First-principles data

cesium gold carbide Cs2AuC6 in #164 by DFT (PBE) → crystal density 4.91 g/cm^3, formation energy with respect to competing phases 36 meV atom⁻¹, cohesive energy 5.82 eV atom⁻¹, electronic DOS g(EF) 0.32 per eV per atom